Compound	Case	Functional	Remark	Harmonic wavenumber (intensity-weighted mean) [cm-1]
(101)-oriented alpha-cristobalite SiO₂ with 4.9 Q3 Si-OH surface sites per nm²	band of the bend of CH bonded to two C and Ru (mixed with the C-C stretch of CH bonded to two C and Ru; the 3rd highest in wavenumber of 6 such; 2 modes per cell) at the reacting site after the step O-H* + RuCpEt(CO)2 → O-Ru(C5H5)(CO)2* + C2H6, 1.6 nm² cell	rev-vdW-DF2	such values missed their lab check in r2SCAN+rVV10; the product may have lower forms	1051